Co(NH₃)₂Cl₂ (space group C2/m) | r2SCAN+U+rVV10 | mean on-site interatomic force constant (IFC) for Co 142 N/m | mean on-site interatomic force constant (IFC) for N 824 N/m | mean on-site interatomic force constant (IFC) for H 270 N/m | mean on-site interatomic force constant (IFC) for Cl 58 N/m